* dried non-crystalline SiO2 featuring exposed, strained Si sites and free OH groups at an areal density of 1.4 nm⁻², reaction [C2H6N]* + Ru(EtCp)2 → EtCp* + [C2H6N]Ru(EtCp) (Ru(EtCp)2 = bis(ethylcyclopentadienyl)ruthenium) at a full inhibitor layer of (dimethylamino)trimethylsilane (bound by SiMe3(NMe2) → SiC3H9* + C2H6N*; 0.7 per nm²), 1.45 nm² supercell: r²SCAN+rVV10 (remark: not checked against measurements; a higher saddle may lie on the way; from a constrained structure, not a true saddle; one patch of a glass that a learned potential made; the slab has a lower form) transition-state energy (relative to the separated reactants) 3.32 eV, activation barrier (from the adsorbed state) 4.37 eV
* amorphous HfO2 surface bearing 6.7 OH groups per nm², reaction O-[C3H9Si]* + HfCpCl3 → O-Hf(C5H5)Cl2* + [C3H9Si]Cl (HfCpCl3 = trichloro(cyclopentadienyl)hafnium) at a full inhibitor layer of (dimethylamino)trimethylsilane (bound by SiMe3(NMe2) + H* → SiC3H9* + C2H7N; 2.5 per nm²), lateral cell area 1.19 nm², under 10 Pa of gas: transition-state theory on rev-vdW-DF2//r²SCAN+rVV10 (remark: not checked against measurements; one patch of a glass that a learned potential made; with estimated vibrations) log10 of the rate constant of the reaction from the adsorbed state in s⁻¹ (250 °C) -11.7
* bare TiN(100), reaction RuCpEt(CO)2 → Ru(C5H5)(CO)2* + Et* (RuCpEt(CO)2 = dicarbonyl(cyclopentadienyl)(ethyl)ruthenium) at a full inhibitor layer of bis(dimethylamino)dimethylsilane (bound by SiMe2(NMe2)2 → SiC4H12N* + C2H6N*; 1.1 per nm²), 1.78 nm² cell, gas at 10 Pa: transition-state theory on r²SCAN+rVV10 (remark: not checked against measurements; its electronic state is in doubt; other bonds change too; the inhibitors move aside, over an unknown barrier; with estimated vibrations) Arrhenius activation energy of the reaction from the adsorbed state (250 °C) 1.51 eV, log10 of the prefactor of the reaction from the adsorbed state in s⁻¹ (250 °C) 14.8, log10 of the rate constant of the reaction from the adsorbed state in s⁻¹ (250 °C) 0.3, log10 of the reverse rate constant in s⁻¹ (250 °C) 2.4, log10 of the forward rate per site in s⁻¹, ignoring the reverse reaction (250 °C) -6.2
* bare W(110), (cyclopentadienyl)tris(dimethylamido)hafnium adsorbed on a full inhibitor layer of butyltrihydroxysilane (bound by Si(nBu)(OH)3 → SiC4H11O3* + ½ H2; 5.4 per nm²), less one molecule per cell,, 1.48 nm² cell: transition-state theory on rev-vdW-DF2//r²SCAN+rVV10 (remark: not checked against measurements; the reference layer relaxed to a lower form; with estimated vibrations) log10 of the rate constant of molecular desorption in s⁻¹ (150 °C) 12.5
* bare ruthenium(0001), reaction [C4H11O3Si]H* + Hf(NMe2)4 → [C4H11O3Si]Hf(NMe2)3* + HNMe2 (Hf(NMe2)4 = tetrakis(dimethylamido)hafnium) at a full inhibitor layer of butyltrihydroxysilane (bound by Si(nBu)(OH)3 → SiC4H11O3* + ½ H2; 5.1 per nm²), 1.57 nm² supercell: optB88-vdW//r²SCAN+rVV10 (remark: not checked against measurements; a product has no bond to the surface, and might desorb) reaction energy (from the separated reactants to the adsorbed products) 0.15 eV
* bare copper(111), TiI4 adsorbed, 0.88 nm² supercell: optB88-vdW//r²SCAN+rVV10 (remark: not checked against measurements) molecular adsorption energy (negative if bound) -2.21 eV
* amorphous Al2O3 surface bearing 7.2 OH groups per nm², reaction O-[C5H10F3Si]* + MoO2Cl2 → O-MoOCl2(O[C5H10F3Si])* at a full inhibitor layer of (dimethylamino)dimethyl(3,3,3-trifluoropropyl)silane (bound by SiMe2(C2H4CF3)(NMe2) + H* → SiC5H10F3* + C2H7N; 1.8 per nm²), lateral cell area 1.11 nm², under 10 Pa of gas: transition-state theory on rev-vdW-DF2//r²SCAN+rVV10 (remark: not checked against measurements; one patch of a glass that a learned potential made; the product can fall back, so it assumes a further step that takes 1 s; the slab has a lower form; with estimated vibrations) log10 of the net rate per site in s⁻¹, ignoring competing reactions (250 °C) -11.5, log10 of the net rate per site in s⁻¹, ignoring competing reactions (400 °C) -12.3, log10 of the net rate per site in s⁻¹, ignoring competing reactions (550 °C) -12.8